Simulation summary

| Compound | Space group | Case | Method | Remark | Result |
|---|---|---|---|---|---|
| a-InGaZnO (In:Ga:Zn = 1:3:6) | - | Zn atom (with a share of the trapped electrons; neighbours O at 1.94, 1.96 and 2.09 Å; nearest metal Ga at 2.43 Å; 4.21 Å from the defect) at interstitial H (charge -1; as a hydroxyl; nearest metals Ga at 2.5 Å, Zn at 2.5 Å, In at 3.0 Å, In at 3.0 Å and Ga at 3.0 Å) | LAK ΔSCF on r²SCAN geometries | not checked against measurements; a learned potential made the glass; it may ionize in a larger cell; metals trap two of the electrons, and in HSE06 such forms are almost never as stable as charge +1; without the cell's charged background, about 0.2 eV higher per unit of positive charge | ΔEB(Zn 2p) with respect to the pristine-film Zn average -0.53 eV |
| amorphous ternary oxide containing gallium and zinc in a mole ratio of 1 to 5 | - | Zn atom (neighbours O at 1.90, 1.95 and 1.99 Å; nearest metal Zn at 2.82 Å; 2.63 Å from the defect) at interstitial H (charge +1; as a hydroxyl; nearest metals Zn at 2.4 Å, Zn at 2.5 Å, Zn at 2.6 Å, Zn at 2.6 Å and Ga at 2.8 Å) | LAK ΔSCF on r²SCAN geometries | not checked against measurements; a learned potential made the glass; without the cell's charged background, about 0.2 eV higher per unit of positive charge | ΔEB(Zn 2p) with respect to the pristine-film Zn average 0.89 eV |
| amorphous In-Ga-Zn oxide (In:Ga:Zn = 1:1:2) | - | Zn atom (with a share of the trapped electrons; neighbours O at 1.95, 2.02 and 2.10 Å; nearest metal In at 2.69 Å; 1.61 Å from the defect) at an O vacancy (charge 0; the missing O was bonded to 2 In and 2 Zn; nearest metals Zn at 1.6 Å, In at 1.9 Å, In at 2.4 Å, Zn at 2.6 Å and Ga at 3.3 Å) | HSE06 ΔSCF on r²SCAN geometries | not checked against measurements; a learned potential made the glass | ΔEB(Zn 2p) with respect to the pristine-film Zn average 0.03 eV |
| amorphous ternary oxide containing indium and zinc in a mole ratio of 1 to 5 | - | Zn atom (with a share of the trapped electrons; neighbours O at 1.93, 1.99 and 2.00 Å; nearest metal Zn at 2.43 Å; 2.31 Å from the defect) at interstitial H (charge -1; as a hydroxyl; nearest metals Zn at 2.0 Å, Zn at 2.3 Å, Zn at 2.5 Å, Zn at 2.5 Å and Zn at 2.8 Å) | LAK ΔSCF on r²SCAN geometries | not checked against measurements; a learned potential made the glass; it may ionize in a larger cell; metals trap two of the electrons, and in HSE06 such forms are almost never as stable as charge +1; without the cell's charged background, about 0.2 eV higher per unit of positive charge | ΔEB(Zn 2p) with respect to the pristine-film Zn average -0.30 eV |
| amorphous ternary oxide containing indium and zinc in a mole ratio of 1 to 1 | - | Zn atom (with a share of the trapped electrons; neighbours O at 1.92 and 2.06 Å; nearest metal Zn at 2.54 Å; 2.66 Å from the defect) at an O vacancy holding one H (charge -1; as H on metal; the missing O was bonded to 1 In and 3 Zn; nearest metals Zn at 2.2 Å, Zn at 2.2 Å, Zn at 2.2 Å, In at 2.3 Å and Zn at 2.7 Å) | HSE06 ΔSCF on r²SCAN geometries | not checked against measurements; a learned potential made the glass; it may ionize in a larger cell; metals trap two of the electrons, and in HSE06 such forms are almost never as stable as charge +1; without the cell's charged background, about 0.2 eV higher per unit of positive charge | ΔEB(Zn 2p) with respect to the pristine-film Zn average 0.48 eV |
| amorphous ternary oxide containing gallium and zinc in a mole ratio of 1 to 2 | - | Zn atom (with a share of the trapped electrons; neighbours O at 1.95, 2.00 and 2.07 Å; nearest metal Ga at 2.41 Å; 4.01 Å from the defect) at interstitial H (charge -1; as a hydroxyl; nearest metals Zn at 2.2 Å, Zn at 2.4 Å, Zn at 2.4 Å, Zn at 2.5 Å and Zn at 2.6 Å) | r²SCAN ΔSCF | not checked against measurements; a learned potential made the glass; metals trap two of the electrons, and in HSE06 such forms are almost never as stable as charge +1; includes a lasting rearrangement of the glass; without the cell's charged background, about 0.2 eV higher per unit of positive charge | ΔEB(Zn 2p) with respect to the pristine-film Zn average -0.36 eV |
| a-InGaZnO (In:Ga:Zn = 1:3:2) | - | Zn atom (with a share of the trapped electrons; neighbours O at 1.98, 2.02 and 2.10 Å; nearest metal Ga at 2.47 Å; 1.61 Å from the defect) at an O vacancy with one H 3.9 Å away (charge -1; as H on metal; the missing O was bonded to 1 Ga and 3 Zn; the metals nearest to the vacant site are Ga at 1.6 Å, Zn at 1.6 Å, Ga at 2.0 Å, Ga at 3.2 Å and Ga at 3.3 Å) | r²SCAN ΔSCF | not checked against measurements; a learned potential made the glass; it may ionize in a larger cell; metals trap two of the electrons, and in HSE06 such forms are almost never as stable as charge +1; without the cell's charged background, about 0.2 eV higher per unit of positive charge | ΔEB(Zn 2p) with respect to the pristine-film Zn average -0.52 eV |
| α-Al₂O₃ | R-3c | (Ge_Al + Zn_Al) complex, charge 0, atom: Zn with 6 O at 1.91 to 2.26 Å, part of the defect | r²SCAN ΔSCF | such values missed their lab check, which had only other elements | Zn 2p core-level shift with respect to Zn_Al in the -1 charge state 0.63 eV; initial-state term of ΔEB(Zn 2p) (reference: Zn on the Al site, defect charge -1) 0.68 eV; final-state screening term in ΔEB(Zn 2p) relative to Zn_Al(q = -1) -0.05 eV |
| amorphous ternary oxide containing indium and zinc in a mole ratio of 2 to 1 | - | nearest metal to an H on metal at an O vacancy holding one H (charge -1; with two electrons trapped on metals) | LAK ΔSCF on r²SCAN geometries | not checked against measurements; a learned potential made the glass; without the cell's charged background, about 0.2 eV higher per unit of positive charge; most sites may ionize in a larger cell; some sites aren't minima in HSE06; some sites include a lasting rearrangement of the glass; most sites are probably less stable than at charge +1 | lowest Zn 2p chemical shift from the mean zinc binding energy in the defect-free film (8 sites where the atom is zinc) -0.07 eV; XPS binding-energy shift of Zn 2p from the zinc average in the defect-free film (highest value among 8 sites where the probed atom is Zn) 0.36 eV |
| amorphous HfO2 on amorphous In3GaZn2O8 | - | Zn atom (bonded to 4 O at 1.90 to 2.12 Å; 2.1 Å from the defect's centre; 5.5 Å into the amorphous In3GaZn2O8 from the interface) at an O vacancy (charge +2; 4.0 Å into the amorphous In3GaZn2O8 from the interface) in a stack | HSE06 ΔSCF | atoms' shifts narrowly missed their lab check; one small model of the interface; atoms move off their sites; the defect has rebonded away from its first site | Zn 2p BE shift vs. the same atom without the defect 0.87 eV |
| a-InGaZnO (In:Ga:Zn = 5:1:6) | - | nearest metal to an H on metal at interstitial H (charge -1) | HSE06 ΔSCF on r²SCAN geometries | not checked against measurements; a learned potential made the glass; without the cell's charged background, about 0.2 eV higher per unit of positive charge; some sites include a lasting rearrangement of the glass; most sites probably have a lower form | Zn 2p core-level shift (CLS) from the mean Zn 2p binding energy of the defect-free film, averaged over the 14 sites with 3 O and 1 H nearest neighbours 0.11 eV; Zn 2p core-level shift (CLS) from the mean Zn 2p binding energy of the defect-free film, averaged over the 4 sites with 4 O and 1 H nearest neighbours 0.03 eV |
| a-InGaZnO (In:Ga:Zn = 2:1:2) | - | Zn atom (neighbours O at 1.92, 1.96 and 1.97 Å; H at 1.87 Å; nearest metal In at 2.96 Å; 1.87 Å from the defect) at an O vacancy holding one H (charge +1; as H on metal; the missing O was bonded to 2 In and 1 Zn; nearest metals In at 2.0 Å, Zn at 2.1 Å, In at 2.1 Å, Zn at 2.9 Å and Ga at 3.6 Å) | HSE06 ΔSCF on r²SCAN geometries | not checked against measurements; a learned potential made the glass; without the cell's charged background, about 0.2 eV higher per unit of positive charge | ΔEB(Zn 2p) with respect to the pristine-film Zn average 0.70 eV |
| amorphous ternary oxide containing indium and zinc in a mole ratio of 1 to 3 | - | Zn atom (neighbours O at 1.94, 2.00 and 2.04 Å; H at 1.58 Å; nearest metal Zn at 2.95 Å; 1.58 Å from the defect) at interstitial H (charge -1; as H on metal; nearest metals Zn at 1.6 Å, In at 1.9 Å, Zn at 2.4 Å, Zn at 3.1 Å and Zn at 3.4 Å) | r²SCAN ΔSCF | not checked against measurements; a learned potential made the glass; usually not the lowest form at this charge; without the cell's charged background, about 0.2 eV higher per unit of positive charge | ΔEB(Zn 2p) with respect to the pristine-film Zn average 0.11 eV |
| a-InGaZnO (In:Ga:Zn = 4:1:1) | - | Zn atom (neighbours O at 1.92, 1.97, 2.02 and 2.03 Å; nearest metal In at 2.91 Å; 1.92 Å from the defect) at an O vacancy (charge +2; the missing O was bonded to 2 In and 1 Zn; nearest metals Zn at 1.9 Å, In at 1.9 Å, In at 2.3 Å, In at 3.1 Å and In at 3.2 Å) | HSE06 ΔSCF on r²SCAN geometries | not checked against measurements; a learned potential made the glass; without the cell's charged background, about 0.2 eV higher per unit of positive charge | ΔEB(Zn 2p) with respect to the pristine-film Zn average 0.09 eV |
| a-Al₂O₃ on a-InGa₃Zn₂O₈ | - | Zn atom (bonded to 3 O at 1.98 to 2.23 Å and 1 Ga at 2.56 Å; 1.5 Å from the defect's centre; 6.5 Å into the amorphous InGa3Zn2O8 from the interface) at an O vacancy (charge 0; 6.5 Å into the amorphous InGa3Zn2O8 from the interface) in a stack | PBEsol ΔSCF on HSE06 geometries | atoms' shifts narrowly missed their lab check; one small model of the interface | ΔEB(Zn 2p) referenced to the average line position inside the a-InGa₃Zn₂O₈ layer without the defect 0.13 eV; ΔE_init(Zn 2p) relative to the mean binding energy inside defect-free a-InGa₃Zn₂O₈ 0.72 eV; Zn 2p binding energy shift arising from final-state effects, relative to the average line inside the amorphous InGa₃Zn₂O₈ in the absence of the defect -0.59 eV |
| amorphous In-Ga-Zn oxide (In:Ga:Zn = 2:3:1) | - | Zn atom (neighbours O at 1.88, 1.90, 1.94 and 2.31 Å; nearest metal In at 3.09 Å), defect-free, quenched sample 5 | r²SCAN ΔSCF | not checked against measurements; a learned potential made the glass | ΔEB(Zn 2p) with respect to the pristine-film Zn average 0.34 eV |
| β-Ga₂O₃ | - | (S_O + Zn_Ga) complex, charge +3, on the Ga site with 6 O at 1.94 to 2.08 Å and the O site with 4 Ga at 1.87 to 2.07 Å, atom: Zn with 4 O at 1.86 to 2.23 Å and 1 S at 2.31 Å, part of the defect | HSE06 ΔSCF on r²SCAN geometries | such values missed their lab check, which had only other elements | Zn 2p core-level shift with respect to Zn_Ga in the -1 charge state 2.26 eV |
| a-InGaZnO (In:Ga:Zn = 1:2:1) | - | Zn atom (neighbours O at 1.89, 1.97, 1.98 and 2.00 Å; nearest metal Zn at 2.66 Å), defect-free, melt-quenched sample 7 | HSE06 ΔSCF on r²SCAN geometries | not checked against measurements; a learned potential made the glass | ΔEB(Zn 2p) with respect to the pristine-film Zn average 0.15 eV |
| a-InGaZnO (In:Ga:Zn = 2:1:1) | - | Zn atom (neighbours O at 1.99, 2.02, 2.04, 2.05 and 2.15 Å; nearest metal Ga at 2.75 Å), defect-free, melt-quenched sample 8 | LAK ΔSCF on r²SCAN geometries | not checked against measurements; a learned potential made the glass | ΔEB(Zn 2p) with respect to the pristine-film Zn average -0.56 eV |
| a-InGaZnO (In:Ga:Zn = 5:1:3) | - | random atom, without defects | r²SCAN ΔSCF | not checked against measurements; a learned potential made the glass | XPS binding-energy shift of Zn 2p from the zinc average in the defect-free film (highest value among 12 sites) 0.57 eV; dispersion (1 s.d.) of zinc 2p core-level shifts among 12 sites 0.25 eV; avg. ΔBE(Zn 2p) (9 sites bonded to 4 O, vs. mean Zn BE of the defect-free film) -0.05 eV; avg. ΔBE(Zn 2p) (3 sites bonded to 5 O, vs. mean Zn BE of the defect-free film) -0.12 eV |
| amorphous In-Zn oxide (In:Zn = 5:1) | - | Zn atom (neighbours O at 1.96, 1.96, 1.96 and 2.03 Å; nearest metal In at 3.07 Å; 2.4 Å from the defect) at interstitial H (charge +1; as a hydroxyl; nearest metals Zn at 2.4 Å, In at 2.6 Å, In at 2.7 Å, In at 2.8 Å and Zn at 2.8 Å) | r²SCAN ΔSCF | not checked against measurements; a learned potential made the glass; without the cell's charged background, about 0.2 eV higher per unit of positive charge | ΔEB(Zn 2p) with respect to the pristine-film Zn average 0.26 eV |
| amorphous In-Ga-Zn oxide (In:Ga:Zn = 2:1:3) | - | Zn atom (neighbours O at 1.97, 1.99 and 2.06 Å; H at 1.63 Å; nearest metal Zn at 2.81 Å; 1.63 Å from the defect) at interstitial H (charge -1; as H on metal; nearest metals Zn at 1.6 Å, Zn at 1.7 Å, Zn at 2.8 Å, Zn at 2.8 Å and Ga at 3.0 Å) | r²SCAN ΔSCF | not checked against measurements; a learned potential made the glass; usually not the lowest form at this charge; without the cell's charged background, about 0.2 eV higher per unit of positive charge | ΔEB(Zn 2p) with respect to the pristine-film Zn average 0.18 eV |
| amorphous In-Zn oxide (In:Zn = 1:2) | - | Zn atom (with a share of the trapped electrons; neighbours O at 1.98, 2.01 and 2.04 Å; nearest metal In at 2.56 Å; 1.89 Å from the defect) at an O vacancy holding one H (charge -1; as H on metal; the missing O was bonded to 2 In and 2 Zn; nearest metals Zn at 1.9 Å, In at 1.9 Å, Zn at 2.4 Å, In at 2.6 Å and Zn at 3.0 Å) | HSE06 ΔSCF on r²SCAN geometries | not checked against measurements; a learned potential made the glass; it may ionize in a larger cell; metals trap two of the electrons, and in HSE06 such forms are almost never as stable as charge +1; without the cell's charged background, about 0.2 eV higher per unit of positive charge | ΔEB(Zn 2p) with respect to the pristine-film Zn average -0.22 eV |
| amorphous Al2O3 on amorphous InGaZn4O7 | - | Zn atom (bonded to 4 O at 1.90 to 2.03 Å; 2.9 Å from the defect's centre; 5.3 Å into the amorphous InGaZn4O7 from the other interface) at interstitial H (charge +1; 6.9 Å into the amorphous InGaZn4O7 from the interface) in a stack | HSE06 ΔSCF | atoms' shifts narrowly missed their lab check; one small model of the interface; atoms move off their sites | ΔEB(Zn 2p) referenced to the average line position inside the a-InGaZn₄O₇ layer without the defect 0.60 eV |
| wurtzite GaN | - | (Al_Ga + Zn_Ga) complex, charge -1, atom: Zn with 4 N at 2.02 to 2.03 Å, part of the defect | PBEsol ΔSCF on r²SCAN geometries | such values missed their lab check, which had only other elements | Zn 2p core-level shift with respect to Zn_Ga in the -1 charge state 0.04 eV |
| amorphous ternary oxide containing gallium and zinc in a mole ratio of 1 to 1 | - | Zn atom (with a share of the trapped electrons; neighbours O at 1.90, 2.03 and 2.11 Å; nearest metal Ga at 2.43 Å; 2.58 Å from the defect) at an O vacancy holding one H (charge -1; as H on metal; the missing O was bonded to 1 Ga and 3 Zn; nearest metals Zn at 1.7 Å, Zn at 1.9 Å, Ga at 2.2 Å, Zn at 2.6 Å and Ga at 3.2 Å) | LAK ΔSCF on r²SCAN geometries | not checked against measurements; a learned potential made the glass; metals trap two of the electrons; without the cell's charged background, about 0.2 eV higher per unit of positive charge | ΔEB(Zn 2p) with respect to the pristine-film Zn average 0.04 eV |